When an O atom (neighbours Zn at 1.87 Å (which has 4 O), Ga at 1.92 Å (6 O), In at 2.03 Å (6 O)) in a-In–Ga–Zn–O with cation ratio In:Ga:Zn = 3:1:1 (defect-free quenched configuration #8, spectral broadening 1 eV, measured ZnO peak used as the energy calibration standard) is calculated with r2SCAN with a full core hole (remark: not checked against measurements; a learned potential made the glass), the O K-edge absorption cross section at the 1st of 4 peaks is 0.88 Mb, the O K-edge XANES peak height (absolute cross section, 2nd of 4 peaks) is 0.83 Mb, the absolute height of the 3rd of 4 oxygen K-edge absorption peaks is 0.80 Mb and the σ_abs at the 4th of 4 O K-edge maxima is 0.89 Mb.

We ran HSE06 on r2SCAN geometries on InAlP₂:Te (space group P-4m2) with Te substituting 6.25% of P, [Te_P] = 1.4×10²¹ cm⁻³ (ordered alloy supercell, periodic charge-neutral doping, pristine r2SCAN lattice constants, SOC not included) (remark: not checked against measurements; the sampled k-points may miss some valleys) and found that its height of the Fermi level above the conduction band bottom in the undoped crystal with the same free-electron density and a uniform neutralising background is 0.437 eV.

We ran r2SCAN on r2SCAN+rVV10 geometries on the reaction Hf-O + H2 → Hf-H + H-O of one molecule with one Hf-O bond in Hf₂Si₂O₅N₂ (amorphous) (mean from a sample of 3 typical bonds) (remark: barely checked against measurements; a learned potential made the glass; probably about 0.2 eV too low, to judge by coupled cluster on molecules; the search is unsure in glasses with a metal; at some sites the attacked bond doesn't fully break) and found that its E(TS) − E(free molecule) − E(empty glass) is 2.16 eV.

When GaEt3 adsorbed on fluorinated bixbyite In2O3(111), with 3.4 bridging F per nm² (coverage 0.56 per nm², intact) is calculated with r2SCAN+rVV10 (remark: not checked against measurements; at best metastable, as a reacted form is lower in r2SCAN+rVV10), the E_ads (negative for stable adsorption) is -1.43 eV.

We ran PBEsol ΔSCF on r2SCAN+rVV10 geometries on a C atom (bonded to 3 H and C; one of 3 alike) of intact adsorbed AlEt3 on F/Si(100)-(2×1) (1 ML, one F per dimer atom) (adsorbed at a surface density of 0.85 × 10¹⁴ per cm²) (remark: not checked against measurements; at best metastable, as a reacted form is lower) and found that its ΔBE(C 1s) vs. C bonded to 3 H and C in AlEt3(g) is -0.98 eV.

We ran DFT-r2SCAN on polar orthorhombic (Pca21) Hf0.5Zr0.5O2 with Al on 3.12% of the cation sites and P on 3.12% of the cation sites (stress-free, one quasi-random Hf15Zr15AlPO64 cell) (remark: not checked against measurements) and found that its unit-cell parameter a is 5.297 Å, its b-axis lattice constant is 5.051 Å and its c-axis length is 5.068 Å.

When NH₃* + I* → NH₂* + HI* on Al-terminated D0₂₃-ZrAl₃(110) is calculated with RPBE//rev-vdW-DF2 (remark: not checked against measurements), the reaction energy at infinite separation of the adsorbed species is 1.09 eV.

We ran HSE06-D3(BJ) on r2SCAN+rVV10 geometries on a parallel bilayer of MoSi2N4 in AbBcBbA BcCaCcB stacking (at +2% biaxial strain, sites lettered from the bottom, anions in capitals) (remark: not checked against measurements) and found that its Δφ (electrostatic potential in vacuum, above minus below) is 156.9 mV.